Calculated properties

Crystal & Space group & System & lab value & Method & Result \\
\hline
Ag2 S2 Sn1 Te1 & Cmc2$_1$, No. 36 & +1.5% strain along the [100] axis, no transverse cell relaxation & - & DFT-HSE06 & theoretical smallest valence-to-conduction band gap at the same k-point 1.199 eV; E$_{strain}$ 1.107 meV/atom; uniaxial stress (tension positive) 0.920 GPa \\
Ga4Al2AsSb5 & C2 & +0.5% biaxial strain in the (001) plane & - & M06-2X & theoretical smallest valence-to-conduction band gap at the same k-point 3.377 eV \\
Cr1 H3 Li3 O3 & R3, No. 146 & - & - & DD-RSH-CAM & theoretical smallest valence-to-conduction band gap at the same k-point 4.140 eV \\
C$_{10}$H$_{18}$Br$_2$N$_4$S$_2$Sn & P$\bar{1}$, No. 2 & P = 0.5 GPa & - & HSE06+D3(BJ) & theoretical smallest valence-to-conduction band gap at the same k-point 4.572 eV \\
ordered Ga$_2$S$_2$Te$_{0.5}$Se$_{0.5}$ & Cm, No. 8 & at the lattice parameters of Al$_4$S$_4$TeSe & - & HSE06+D3 & theoretical smallest valence-to-conduction band gap at the same k-point 1.178 eV \\
36H-silicon carbide & - & under biaxial strain of -2.25% in the (0001) plane, other dimensions fixed & unstrained SiC (3C, F-43m): smallest direct gap = 6.0 eV (298 K) & SG4 & theoretical smallest valence-to-conduction band gap at the same k-point 2.719 eV \\
ordered Hg$_{0.25}$Zn$_{0.75}$S & P3m1, No. 156 & - & - & evGW0@r²SCAN & theoretical smallest valence-to-conduction band gap at the same k-point 2.038 eV \\
Cu1 Ga2 S2 Sb1 & I$\bar{4}$m2, No. 119 & at the lattice parameters of CuGa$_2$AsS$_2$ & - & r²SCANh & theoretical smallest valence-to-conduction band gap at the same k-point 0.476 eV \\
C1 S14 & R$\bar{3}$m, No. 166 & P = 8 GPa & - & HSE06+D3 & theoretical smallest valence-to-conduction band gap at the same k-point 3.098 eV \\
Al2 Ba1 O6 Zr1 & P4/mmm, No. 123 & - & - & DSH & theoretical smallest valence-to-conduction band gap at the same k-point 4.270 eV \\
TlNbF8 & Amm2 & on the lattice of ScNbF8 & - & DFT-HSE06 & theoretical smallest valence-to-conduction band gap at the same k-point 4.951 eV \\
GeF4 & C2/c & - & - & HSE06+D3(BJ) & theoretical smallest valence-to-conduction band gap at the same k-point 8.386 eV \\
SnAs2O7 & P63/m & - & - & DD-r²SCANH & theoretical smallest valence-to-conduction band gap at the same k-point 6.560 eV \\
Cl2 F3 I1 Si1 & Cmce, No. 64 & - & - & r²SCAN+D3(BJ) & theoretical smallest valence-to-conduction band gap at the same k-point 2.812 eV \\
GaBr2 & C2/m & at 3 GPa & - & evGW0@PBEsol & theoretical smallest valence-to-conduction band gap at the same k-point 4.268 eV; median optical excitation energy 8.701 eV \\
ordered Sn$_{0.5}$Si$_{0.5}$O$_2$ & P312, No. 149 & under biaxial strain of +3% in the (0001) plane, other dimensions fixed & - & DFT-PBEsol & theoretical smallest valence-to-conduction band gap at the same k-point 1.951 eV \\
Ag1 Cu1 Ge1 S3 & Cm, No. 8 & -0.75% (001) biaxial strain & - & DFT-HSE06 & theoretical smallest valence-to-conduction band gap at the same k-point 0.704 eV \\
C$_{10}$H$_{10}$Cl$_2$CdN$_6$O$_2$ & P$\bar{1}$, No. 2 & - & - & TASK & theoretical smallest valence-to-conduction band gap at the same k-point 3.224 eV \\
C18H10Cl2O2Se2 & P-1 & at 2 GPa & - & HSE06+D3 & theoretical smallest valence-to-conduction band gap at the same k-point 1.751 eV \\
Ca1 Ga2 Se2 Te2 & Cccm, No. 66 & +1.2% (001) biaxial strain & - & DFT-HSE06 & theoretical smallest valence-to-conduction band gap at the same k-point 1.880 eV; orientationally averaged effective hole mass (harmonic average) 0.537 m₀; E$_{strain}$ 2.026 meV/atom; average in-plane stress (tensile positive) 0.919 GPa \\
spinel cadmium aluminate & - & P = 4 GPa & - & DFT-PBEsol & theoretical smallest valence-to-conduction band gap at the same k-point 2.848 eV \\
Be1 S3 Se1 Zn3 & Cm, No. 8 & - & - & GW (G₀W₀@HSE06) & theoretical smallest valence-to-conduction band gap at the same k-point 4.174 eV \\
KH2OCl & Pmma & - & - & DFT-HSE06 & theoretical smallest valence-to-conduction band gap at the same k-point 6.407 eV \\
N2 Sc4 Te3 & Pnma, No. 62 & uniaxially strained by +1.5% along [100] & - & DFT-HSE06 & theoretical smallest valence-to-conduction band gap at the same k-point 1.733 eV; E$_{strain}$ 1.415 meV/atom; uniaxial stress (tension positive) 1.334 GPa \\
Al2 As3 Ga1 & P3m1, No. 156 & - & - & TPSSh & theoretical smallest valence-to-conduction band gap at the same k-point 1.930 eV \\
calcium peroxide & I4/mmm, No. 139 & - & - & DFT-HSE06 & theoretical smallest valence-to-conduction band gap at the same k-point 5.092 eV \\
BaPbHgO2Br2 & Cm & - & - & evGW@r²SCAN & theoretical smallest valence-to-conduction band gap at the same k-point 4.684 eV \\
TiSOCl6 & P-1 & -2% biaxial strain in the (001) plane & - & r²SCAN+rVV10 & theoretical smallest valence-to-conduction band gap at the same k-point 2.684 eV \\
O6 Ta2 Ti1 & Cm, No. 8 & - & - & DFT-HSE06 & theoretical smallest valence-to-conduction band gap at the same k-point 1.030 eV \\
ordered AlP$_{0.125}$As$_{0.625}$Sb$_{0.25}$ & R3m, No. 160 & under biaxial strain of +1% in the (11$\bar{2}$0) plane, other dimensions fixed & - & DFT-r2SCAN & theoretical smallest valence-to-conduction band gap at the same k-point 1.021 eV \\
ordered W$_{0.5}$Mo$_{0.5}$S$_{1.5}$Te$_{0.5}$ & - & isolated sheet, +3.2% equibiaxial in-plane strain & - & HSE06@PBE & theoretical smallest valence-to-conduction band gap at the same k-point 1.575 eV \\
BaPb2Te2Se & Immm & - & - & RS-DDH & theoretical smallest valence-to-conduction band gap at the same k-point 1.745 eV \\